Computed values

We ran PET-MAD-S 1.6 (machine-learned potential) on Sc3In2N5 in #139 and found that its lowest zone-center optical phonon frequency (negative if imaginary) is 99.71 cm-1.
When TaNbC2 in #187 is calculated with PBE, the lowest zone-center optical phonon frequency (negative if imaginary) is 109.1 cm-1.
We ran PET-MAD-S 1.6+D3(BJ) (machine-learned potential) on BiIn2SbTe6 in #8 and found that its lowest zone-center optical phonon frequency (negative if imaginary) is 34.69 cm-1.
We ran r2SCAN+rVV10 on a two-dimensional crystal of graphite (C) in #194 (4L) and found that its lowest zone-center optical phonon frequency (negative if imaginary) is 18.30 cm-1.
When TiNiAl4 in #38 is calculated with PET-OMat-S (machine-learned potential), the lowest zone-center optical phonon frequency (negative if imaginary) is 123.8 cm-1.
We ran PET-OMAD-S (machine-learned potential) on Ta2WMo2 in Fmmm and found that its lowest zone-center optical phonon frequency (negative if imaginary) is 65.49 cm-1.
We ran PBEsol on In2GaAl2As5 in #8 and found that its lowest zone-center optical phonon frequency (negative if imaginary) is 48.47 cm-1.
When SnSi2CGe2 in Imm2 is calculated with PET-OMat-S (machine-learned potential), the lowest zone-center optical phonon frequency (negative if imaginary) is 71.49 cm-1.
When ZnSiCS in #160 is calculated with PET-OMat-S (machine-learned potential), the lowest zone-center optical phonon frequency (negative if imaginary) is 137.3 cm-1.
When PtNi5 in #12 is calculated with MEAM (force field), the lowest zone-center optical phonon frequency (negative if imaginary) is 99.59 cm-1.
When Hg2SSe in #156 is calculated with PET-OMat-S (machine-learned potential), the lowest zone-center optical phonon frequency (negative if imaginary) is 23.81 cm-1.
When Na3Pb2 in #65 is calculated with LDA, the lowest zone-center optical phonon frequency (negative if imaginary) is 42.14 cm-1.
We ran PBE on Li3Mg2 in #12 and found that its lowest zone-center optical phonon frequency (negative if imaginary) is 109.8 cm-1.
When MoFePtNi in #99 is calculated with PET-OMat-S (machine-learned potential), the lowest zone-center optical phonon frequency (negative if imaginary) is 105.8 cm-1.
When AuInSn in R-3m is calculated with SevenNet-l3i5 (machine-learned potential), the lowest zone-center optical phonon frequency (negative if imaginary) is 27.50 cm-1.
When FeW3 in #225 is calculated with MACE-MPA-0 (machine-learned potential), the lowest zone-center optical phonon frequency (negative if imaginary) is 138.7 cm-1.